Computed values

When the NbOI2-type monolayer NbOClBr oriented with Cl above and Br below (nonpolar reference, at the polar phase's lattice) is calculated with DFT-LDA (remark: not checked against measurements), the energy difference ΔE (this structure minus the polar one) is 0.66 meV per 8-atom cell. We ran r2SCAN meta-GGA on an NbOI2-type monolayer of TiOF2 (in a form with the cell's two metals shifted opposite ways, on the polar form's lattice) (remark: not checked against measurements; the polar form is unstable) and found that its energy difference ΔE (this structure minus the polar one) is -41.51 meV per 8-atom cell. We ran r2SCAN meta-GGA on a single layer of NbOI2-structured TaOBrI with Br and I alternating on the bridging sites and the metal atoms paired across Br (with no polar displacement, on its own relaxed lattice) (remark: not checked against measurements; it has no polar well) and found that its energy difference ΔE (this structure minus the polar one) is 0.0 meV per 8-atom cell.